{"compound": "HfO2", "space_group": "Pca21", "system": "Mg on Hf's site next to Sc on Hf's site, charge 0, spin 1/2, about C1 symmetry, nucleus: Sc with 6 O at 2.02 to 2.26 Å, part of the defect, 4.17 Å from the atom with the most spin", "method": "PBEsol on HSE06 geometries", "remark": "a lower, rearranged state exists; the electron may be partly the host's own", "site spin magnetisation (Voronoi-cell integration) [electrons]": 0.001}
{"compound": "monoclinic ZrO2", "space_group": "P2_1/c", "system": "Tc_Zr center, charge +2, spin 1/2, about C1 symmetry, nucleus: Zr with 7 O at 2.04 to 2.27 Å, 3.44 Å from the atom with the most spin", "method": "r2SCAN on HSE06 geometries", "site spin magnetisation (Voronoi-cell integration) [electrons]": 0.006}
{"compound": "4H-SiC", "system": "nearest-neighbor Ga_Si–Si_C pair, 4H polytype, charge 0, spin 1/2, on the hexagonal site of Si and the quasi-cubic site of C, about Cs symmetry, nucleus: Si with 3 Si at 2.15 to 2.16 Å and 1 Ga at 2.29 Å, part of the defect and with the most spin", "method": "DD-PBE0 on HSE06 geometries", "site spin magnetisation (Voronoi-cell integration) [electrons]": 0.339}
{"compound": "theta-Al2O3", "system": "nearest-neighbor F_O–Hf_Al pair, charge -1, spin 1/2, on the O site with 3 Al at a mean 1.83 Å and the Al site with 6 O at a mean 1.93 Å, about C1 symmetry, nucleus: F with 2 Al at 1.88 to 1.93 Å and 1 Hf at 2.20 Å, part of the defect, 2.2 Å from the atom with the most spin", "method": "PBEsol on HSE06 geometries", "site spin magnetisation (Voronoi-cell integration) [electrons]": 0.054}
{"compound": "diamond-cubic Ge", "space_group": "Fd-3m", "system": "Cd_Ge center, at the measured lattice, charge -1, spin 1/2, about Cs symmetry, nucleus: Ge with 3 Ge at 2.42 to 2.43 Å and 1 Cd at 2.51 Å, 4.15 Å from the atom with the most spin", "method": "DD-PBE0 on HSE06 geometries", "remark": "probably depends on the cell's size; sensitive to the k-mesh", "site spin magnetisation (Voronoi-cell integration) [electrons]": 0.005}
{"compound": "quartz (SiO2)", "space_group": "P3_221", "system": "nearest-neighbor Hf_Si–Sn_Si pair, charge +1, spin 1/2, about C1 symmetry, nucleus: Hf with 6 O at 1.89 to 2.76 Å, part of the defect, 2.28 Å from the atom with the most spin", "method": "PBEsol on HSE06 geometries", "site spin magnetisation (Voronoi-cell integration) [electrons]": -0.011}
{"compound": "3C-GaP", "system": "nearest-neighbor Mg_Ga–Mg_Ga pair, charge -1, spin 1/2, about C2v symmetry, nucleus: P with 3 Ga at 2.33 to 2.35 Å and 1 Mg at 2.48 Å, 3.89 Å from the atom with the most spin, mean of 2 alike", "method": "DD-PBE0 on HSE06 geometries", "remark": "probably depends on the cell's size", "site spin magnetisation (Voronoi-cell integration) [electrons]": 0.083}
{"compound": "beta-Si3N4", "system": "Cd_Si center, charge 0, spin 1, about Cs symmetry, nucleus: Cd with 4 N at 2.03 to 2.13 Å, part of the defect, 2.1 Å from the atom with the most spin", "method": "HSE06", "site spin magnetisation (Voronoi-cell integration) [electrons]": 0.033, "s-orbital spin population in the atom's PAW sphere [electrons]": -0.010, "PAW-sphere p spin population of the atom [electrons]": -0.003, "Nd↑ − Nd↓ in the atom's PAW sphere [electrons]": 0.045, "Nf↑ − Nf↓ in the atom's PAW sphere [electrons]": 0.005}
{"compound": "Si-I", "system": "nearest-neighbor S_Si–Sn_Si pair, charge +1, spin 1/2, about C3v symmetry, nucleus: Si with 4 Si at 2.35 to 2.36 Å, 8.12 Å from the atom with the most spin, mean of 3 alike", "method": "PBEsol on HSE06 geometries", "remark": "probably depends on the cell's size", "site spin magnetisation (Voronoi-cell integration) [electrons]": 0.004}
{"compound": "hexagonal La2O3", "space_group": "P-3m1", "system": "Zn on La's site, charge +2, spin 3/2, about C3v symmetry, nucleus: La with 7 O at 2.30 to 2.70 Å, 2.7 Å from the atom with the most spin, mean of 3 alike", "method": "PBEsol on HSE06 geometries", "remark": "a lower, rearranged state exists; the ground state is unsure", "site spin magnetisation (Voronoi-cell integration) [electrons]": 0.011}
{"compound": "zinc-blende InP", "space_group": "F-43m", "system": "nearest-neighbor P_In–P_In pair, charge +1, spin 1/2, about C1 symmetry, nucleus: P with 3 In at 2.55 to 2.56 Å and 1 P at 2.63 Å, with the most spin", "method": "r2SCAN on HSE06 geometries", "remark": "this charge is never the stable one", "site spin magnetisation (Voronoi-cell integration) [electrons]": 0.324}
{"compound": "cubic Y2O3", "space_group": "Ia-3", "system": "Cl_O center, charge 0, spin 1/2, about C1 symmetry, nucleus: Y with 5 O at 2.18 to 2.44 Å and 1 Cl at 2.64 Å, with the most spin", "method": "HSE06", "site spin magnetisation (Voronoi-cell integration) [electrons]": 0.269, "s-orbital spin population in the atom's PAW sphere [electrons]": 0.019, "PAW-sphere p spin population of the atom [electrons]": 0.040, "Nd↑ − Nd↓ in the atom's PAW sphere [electrons]": 0.132, "Nf↑ − Nf↓ in the atom's PAW sphere [electrons]": 0.004}